With rev-vdW-DF2, we obtain for Ca replacing La (Ca_La) in La2Ir4CuP3 (P-4m2, No. 115) (on 1 of 6 sublattice sites) (remark: doubtful: it includes the strain energy of another functional's geometry) a substitution energy E_sub of 0.8 eV.